Calculated properties

Formula & Symmetry & Theory & Result \\
\hline
PbVBr4 & C2/m & r2SCAN+U+rVV10 & μ_V 2.61 Bohr magnetons \\
Cs$_3$AgCd$_2$F$_9$ & P-3m1 & DFT-r2SCAN & μ_Ag 0.53 Bohr magnetons \\
Ba$_3$FeGe$_5$O$_{14}$ & C2 & r2SCAN+U & μ_Fe 3.50 Bohr magnetons \\
C$_4$H$_5$GdN$_2$O$_7$S & P2$_1$/c & r2SCAN+rVV10 & μ_Gd 6.88 Bohr magnetons \\
CoRh4Zn2Sn & P4/mmm & DFT-r2SCAN & μ_Co 2.36 Bohr magnetons; μ_Rh 0.29 Bohr magnetons \\
EuCl4 & C2/m & r2SCAN+rVV10 & μ_Eu 6.20 Bohr magnetons \\
Hf$_3$Co$_6$Ga$_2$ & Im-3m & DFT-r2SCAN & μ_Hf -0.14 Bohr magnetons; μ_Co 1.22 Bohr magnetons \\
LiUAsO & P4/nmm & DFT-r2SCAN & μ_U 1.73 Bohr magnetons; μ_As -0.07 Bohr magnetons; μ_O -0.07 Bohr magnetons \\